Simulation summary

Q: What does LAK ΔSCF on r2SCAN geometries give for a Zn atom (neighbours O at 1.98, 2.05, 2.09 and 2.33 Å; H at 1.74 Å; nearest metal In at 3.10 Å; 1.74 Å from the defect) at interstitial H (charge -1; as H on metal; nearest metals Zn at 1.7 Å, In at 2.0 Å, Zn at 2.1 Å, Ga at 2.7 Å and Ga at 3.4 Å) in non-crystalline InGaZnO$_{4}$ formed by cooling at 270 kelvin per picosecond (remark: not checked against measurements; a learned potential made the glass; usually not the lowest form at this charge; without the cell's charged background, about 0.2 eV higher per unit of positive charge)?
A: The Zn 2p core-level shift (CLS) from the mean Zn binding energy in the pristine film is 0.24 eV.

Q: What does HSE06 ΔSCF on r2SCAN geometries give for a Zn atom (with a share of the trapped electrons; neighbours O at 1.98, 2.00 and 2.13 Å; nearest metal Zn at 2.56 Å; 1.74 Å from the defect) at an O vacancy (charge 0; the missing O was bonded to 4 Zn; nearest metals Zn at 1.7 Å, Zn at 1.9 Å, Zn at 2.1 Å, Zn at 2.8 Å and Zn at 2.9 Å) in a-In-Zn-O (cation ratio In:Zn = 1:5) (remark: not checked against measurements; a learned potential made the glass; it may ionize in a larger cell)?
A: The Zn 2p core-level shift (CLS) from the mean Zn binding energy in the pristine film is -0.50 eV.